Simulation summary

compound  space group  system  functional  remark  result
bare HfO₂(1̄11) in the monoclinic phase  -  reaction WF5* → WF4* + F* (further dissociation; following WF6 → WF5* + F*; the grafted W is bonded to two O of the surface), 1.31 nm² cell  r2SCAN+rVV10  the saddle may be that of another motion  Bader atomic charge Q(O) of the reacting atom in the transition-state structure -1.35 e; Bader atomic charge Q(W) of the reacting atom in the transition-state structure 3.24 e; Bader atomic charge Q(F) of the reacting atom in the transition-state structure -0.71 e
ordered In₀.₇₅Al₀.₂₅As  P4̄3m, #215  substitutional Sc on the In site (Sc_In), an ordered alloy  r2SCAN+rVV10 with HSE06 band edges  -  only thermodynamically stable charge state 0.00 e
amorphous In-Ga-Zn-O (In:Ga:Zn = 3:1:1)  -  O atom (bonded to 2 In and 1 Ga; 3.73 Å from the defect) at an O vacancy with one H 2.8 Å away (charge -1; as H on metal; the missing O was bonded to 3 In and 1 Ga; the metals nearest to the vacant site are Ga at 1.4 Å, In at 2.0 Å, In at 2.5 Å, In at 3.6 Å and Ga at 3.9 Å)  LAK on r2SCAN geometries  such values missed their lab check; a learned potential made the glass; metals trap two of the electrons, and in HSE06 such forms are almost never as stable as charge +1  ¹⁷O QCC (C_Q) 4.91 MHz
amorphous InGaZnO4 of low density (5.53 g/cm³)  -  O atom (bonded to 2 In and 2 Zn; 3.28 Å from the defect) at an O vacancy with one H 3.2 Å away (charge -1; as H on metal; the missing O was bonded to 3 In and 1 Ga; the metals nearest to the vacant site are Zn at 1.4 Å, In at 1.8 Å, In at 2.3 Å, Ga at 3.0 Å and Ga at 3.5 Å)  LAK on r2SCAN geometries  such values missed their lab check; a learned potential made the glass; metals trap two of the electrons, and in HSE06 such forms are almost never as stable as charge +1; includes a lasting rearrangement of the glass  ¹⁷O QCC (C_Q) 2.56 MHz
low quartz (SiO₂)  -  substitutional Tc on the Si site (Tc_Si), charge -1, spin 2, about C2 symmetry, nucleus: O with 2 Si at 1.61 to 1.63 Å, 4.24 Å from the atom with the most spin, mean of 2 alike  PBEsol on HSE06 geometries  -  isotropic ¹⁷O hyperfine constant A_iso -0.88 MHz; A_dip(¹⁷O) (A∥ = A_iso + 2A_dip) -0.38 MHz; eQV_zz/h at the ¹⁷O nucleus -4.48 MHz; Voronoi atomic spin population ρ 0.008 electrons
Ti₅Si₃  P6₃/mcm, #193  Nb in solid solution, rich limits set by the pure elements or spontaneous vacancies, ignoring other compounds  RPBE on r2SCAN geometries  the same calculation in r2SCAN missed its lab check  equilibrium activation energy Q for diffusion via Ti vacancies in the Ti-rich limit, measured from its lowest-energy site 5.49 eV; equilibrium activation energy for diffusion by the Ti vacancy mechanism, relative to its most stable site (Si-rich limit) 4.29 eV
aqueous conversion of [Zr(C2H3O2)(OH)(H2O)5]²⁺ (dodecahedral, singlet, ligand bound by 2 carboxyl O) to [Zr(C2H3O2)(OH)(H2O)4]²⁺ (pentagonal bipyramidal, singlet, ligand bound by 2 carboxyl O)  -  balanced by liquid water; ligand, in any protonation state: acetate  LC-ωPBE-D3(BJ)/SMD//B3LYP-D4 with no outer waters  not checked against measurements  Gibbs energy change under standard-state conditions at 25 °C -6.2 kJ mol⁻¹
cubic BAs  -  substitutional Sc on the B site (Sc_B), net spin 1 μB at charge +1 and 0 μB at charge 0  HISS  it has rearranged away from the named sites; one vibration describes it poorly; from an extrapolated curve; such barriers missed their lab check, and real ones can be far lower  classical barrier for hole capture at charge state 0 (configuration-coordinate diagram) 0.06 eV; Marcus barrier for hole capture in charge state 0 0.02 eV
amorphous InGaO_x (In/Ga = 3/1)  -  In atom (bonded to 4 O and 1 H; to 5 O without the defect; 1.89 Å from the defect) at an O vacancy holding one H (charge -1; as H on metal; the missing O was bonded to 3 In and 1 Ga; nearest metals In at 1.9 Å, In at 2.0 Å, Ga at 2.1 Å, In at 2.7 Å and Ga at 3.7 Å)  LAK on r2SCAN geometries  such values missed their lab check, which had only other elements; a learned potential made the glass; it may ionize in a larger cell; metals trap two of the electrons, and in HSE06 such forms are almost never as stable as charge +1  ¹¹⁵In quadrupolar coupling constant C_Q 228 MHz
freestanding (101̄0)-oriented film of wurtzite GaN (P63mc, 6 cation layers thick)  -  2×1 cell, bare  r2SCAN+rVV10  not checked against measurements  tensile surface stress along the 6.37 Å in-plane lattice vector (compression negative) -1.96 N/m; surface stress ⊥ 6.37 Å cell edge (+ tensile, − compressive) -1.14 N/m; magnitude of the surface stress f_xy (x along the 6.37 Å cell edge) 0.00 N/m
initially clean W(110) after adsorption of 1.2 N atoms per nm²  -  reaction NH3(g) → N(surface) + 3/2 H2(g), 0.85 nm² cell  r2SCAN+rVV10  this method missed its lab check  mean energy change of the reaction on going from zero to this coverage -1.16 eV
hydrogen-terminated Ge(001)-2×1 surface  -  neutral Pb atom on Ge's site, 1.28 nm² cell  r2SCAN+rVV10  this method missed its lab check  ΔE(9→top), negative when favorable -0.04 eV; ΔE(9→2), negative when favorable -0.18 eV; E_seg(9→3), inter-row site, negative = favourable -0.28 eV; ΔE(9→3) under a dimer row, negative when favorable 0.11 eV; energy change on moving the atom from the ninth to the fourth layer, between dimer rows -0.18 eV; ΔE(9→4) under a dimer row, negative when favorable 0.17 eV
AlH(CH3) adsorbed on Al-terminated RuAl(100) precovered with 2.5 Me-amd per nm²  -  1.61 nm² cell, Me-amd: N,N'-dimethylacetamidinate  rev-vdW-DF2  -  net Bader charge of the adsorbate 0.47 e; ΔΦ_ads 0.00 eV; upper end of the adsorbate's harmonic vibrational spectrum 3000 cm⁻¹
gaseous RuCl2(NH2)  -  name: amidodichlororuthenium  G0W0@ωB97X-D3(BJ)//ωB97X-D3(BJ)  not checked against measurements  electron binding energy of occupied level 7, numbered downward from the highest with degenerate levels taken together 11.8 eV; electron binding energy of occupied level 8, numbered downward from the highest with degenerate levels taken together 11.9 eV; electron binding energy of occupied level 9, numbered downward from the highest with degenerate levels taken together 12.3 eV; electron binding energy of occupied level 10, numbered downward from the highest with degenerate levels taken together 13.2 eV; electron binding energy of occupied level 11, numbered downward from the highest with degenerate levels taken together 13.5 eV; electron binding energy of occupied level 12, numbered downward from the highest with degenerate levels taken together 13.6 eV
Ru_Sc at the Σ3 (112)[11̄0] STGB in L1₂ Al₃Sc  -  0.61 solute atoms per nm²  DFT-r2SCAN  not checked against measurements  ΔE_seg, most stable site, referenced to the like site in bulk Al₃Sc (negative for binding) -1.47 eV
ZnTe  F4̄3m, #216  substitutional Sn on the Zn site (Sn_Zn), neutral, Sn relaxed off the site, like an interstitial beside a vacancy, 1e20 defects/cm³  PBEsol (partly with r2SCAN force constants) + T-matrix and Boltzmann transport  the same calculation in r2SCAN missed its lab check  LTC at 300 K with the defect modelled solely by its mass difference ΔM 19.0 W/(m·K); κ_lat at 300 K with the defect modeled as a pure force-constant perturbation 8.53 W/(m·K)
bare C54-TiSi2(001)  -  Ti atom (in C9H24N3Ti; bonded to 3 N, and to 2 Si and Ti of the surface) of reacted Ti(NEtMe)4 (split into C9H24N3Ti (on Si and Ti) and C3H8N (on Ti)), coverage 0.64 per nm²  PBEsol ΔSCF on r2SCAN+rVV10 geometries  not checked against measurements; the thin slab distorts; the surface is metastable, as it has a lower form; other products may be lower; less sure for a transition metal in a compound  core-level Ti 2p3/2 binding-energy shift (relative to Ti bonded to 4 N in gaseous Ti(NEtMe)4, after adding the adsorbate-free surface's work function) -1.68 eV
bare hexagonal La2O3(0001)  -  band of the antisymmetric La-O stretch of O bonded to three La and Si (2 modes per cell) at the reacting site after the step SiMe3(NMe2) → SiMe3* + NMe2*, 1.2 nm² cell  DFT-PBEsol  not checked against measurements; the product may have lower forms; less sure, as it couples to atoms that were held; rough, from few k-points  I_IR per cell (in-plane, x + y) 250 km/mol
reconstructed β-Si₃N₄(0001) without any termination  -  one impact of a neutral 5 eV H atom, incident along the normal, on a line that passes 1.78 Å from N 0.8 Å below the top and 0.46 Å from Si 1.9 Å below the top, slab at 0 K, depths below the host's highest atom, negative above it  r2SCAN molecular dynamics  one trajectory, not a mean  PE gain (t = 67.6 fs) 0.18 eV
substrate-free ZrO₂ film with a thickness of 8 cation layers, cut parallel to the (011) plane of the polar Pca21 crystal  -  polar axis c, bare  HSE06 on r2SCAN+rVV10 geometries  not checked against measurements; includes the effect of the field from its faces' net charge; it may have no barrier to the lower form; only metastable  slab energy in excess of the bulk crystal divided by the total area of both surfaces 1.565 J/m2; relative energy ΔE referenced to monoclinic P21/c bulk 524.7 meV per cation
cyclo[C(CHCH2)CHCHCHCH] adsorbed on Ni-terminated δ-Ni2Si(100) (axes b < a < c) precovered with 15.3 Si per nm²  -  1.05 nm² cell  optB88-vdW//rev-vdW-DF2  the same calculation in rev-vdW-DF2 missed its lab check on clean surfaces  formation energy w.r.t. CH₄(g) + H₂(g) 7.01 eV; change in E_ads with respect to the pristine surface (positive = less strongly bound) 0.96 eV
ordered Mg₀.₁₂₅Zn₀.₈₇₅Se  F4̄3m, #216  substitutional Ag on the Mg site (Ag_Mg), an ordered alloy  DD-RSH-CAM  a lower state may be missing; this method missed its lab check on levels  0–0 transition energy for electron capture starting from charge state 0 2.35 eV; relaxation energy for electron capture in charge state 0 0.20 eV; mean energy of the phonons coupled to electron capture by a center of charge 0 24 meV; lower bound to the Huang-Rhys S factor for electron capture at a centre in charge state 0 8.5; classical energy barrier to non-radiative electron capture by the defect in charge state 0 5.68 eV; emission peak energy for radiative electron capture in charge state 0 2.15 eV
SiF₄ on hydroxyl-covered β-Ga₂O₃(010), terminal OH density 5.8 nm⁻², bridging OH density 5.8 nm⁻²  -  coverage 0.73 per nm², intact  RPBE-D3//r2SCAN+rVV10  not checked against measurements; a bond of the surface opens  adsorption energy, negative when adsorption is favourable -1.25 eV
(In, Ta) co-doped CaTiO₃ perovskite (1 In and 1 Ta on Ti sites per 8 f.u.)  -  lowest arrangement found, stress-free, space group P1, pseudocubic axes a ≤ b ≤ c  DFT-PBEsol  not checked against measurements; the cell is polar, so this may be a frozen ferroelectric's response; includes local shifts around the defects  formal-charge ionic polarization 10.2 μC/cm²
rutile TiO2  P42/mnm  Co on Ti's site, charge 0, spin 1/2, about C1 symmetry, nucleus: O with 3 Ti at 1.92 to 2.01 Å, 4.05 Å from the atom with the most spin  DFT-HSE06  a lower, rearranged state exists; the sign means little, as η is near 1  eQV_zz/h at the ¹⁷O nucleus 1.70 MHz; electric field gradient asymmetry parameter 0.94
interstitial Ag in amorphous Zn₂SiO₄  -  charge -1, Fermi level at mid-gap, mean over cells' lowest sites  DFT-r2SCAN  not checked against measurements; a learned potential made the glass  solution energy relative to bulk Ag 2.70 eV; insertion energy relative to an isolated Ag atom -0.18 eV
antipolar o-ZrO₂ (Pbca) with 6.25% of cation sites occupied by Zn and 6.25% by W  -  stress-free, one quasi-random Zr28Zn2W2O64 cell  r2SCAN+rVV10  not checked against measurements  shortest pseudocubic lattice parameter 5.010 Å; intermediate axis length of the pseudocubic unit cell 5.070 Å; maximum pseudocubic lattice parameter 5.236 Å
an antiparallel bilayer of CdCl2 on GaSe in AbbA CbA stacking  -  sites lettered from the bottom, anions in capitals, strained to a common lattice  optB86b-vdW  not checked against measurements; sensitive to the choice of valence shells  relative stacking energy (AbbA BaC set to zero) -1.32 meV per unit cell; distance from the top atomic plane of the lower layer to the bottom atomic plane of the upper layer 3.094 Å
a 4-atom Sb cluster on bare MgO(100)  -  unreacted with the surface  HSE06+D3(BJ)//r2SCAN+rVV10  the same calculation in r2SCAN+rVV10 missed its lab check  energy of the non-flat (heaped or upright) geometry referenced to the flat-lying geometry -0.99 eV
(001)-oriented polar orthorhombic Hf₀.₅Zr₀.₅O₂ (space group Pca2_1) between short-circuited (110)-oriented tungsten electrodes  -  8 cation planes thick, ordered alloy, bcc W strained to fit the film, abrupt single-domain model, polarization counted from cubic fluorite, with Ti in place of all the outermost cations at its top interface, at the bottom electrode  r2SCAN+rVV10  this method missed its lab check; includes any change in the interface's bonding  change in electron Schottky barrier height on polarization reversal (P away from minus toward the electrode) -0.49 eV; effective charge-screening length l_eff -0.036 Å
amorphous InGaO_x (In/Ga = 1/2)  -  108 O atoms, defect-free, quenched sample 3  HSE06 on r2SCAN geometries  such values missed their lab check; a learned potential made the glass  absolute oxygen-17 quadrupolar coupling C_Q averaged over all oxygen atoms 4.47 MHz; mean absolute value of C_Q (e²qQ/h) for ¹⁷O at the 78 sites bound to 3 metal centres 5.19 MHz; mean absolute value of C_Q (e²qQ/h) for ¹⁷O at the 30 sites bound to 4 metal centres 2.59 MHz
hafnon (HfSiO₄)  -  substitutional Ni on the Hf site (Ni_Hf), with the pure elements as reservoirs  rev-vdW-DF2 with HSE06 band edges  not checked against measurements  formation energy ΔE_f with the Fermi level at the center of the bandgap 9.35 eV; favored charge state for the Fermi level at the gap center -2 e